Computed values

At the PBEsol ΔSCF on r²SCAN+rVV10 geometries level, a surface Al atom (bonded to F and 3 O; 1.6 Å below the adsorbate-free surface's top heavy atom) beside intact adsorbed H2S on amorphous Al2O3 with 7.2 F per nm² (coverage 0.90 per nm²) (remark: its lab check passed, but had no case like this; one small patch, and a learned potential made the glass; the surface is metastable, as it has a lower form; a bond of the surface opens) shows a ΔEB(Al 2p3/2) relative to the substrate line of -0.13 eV.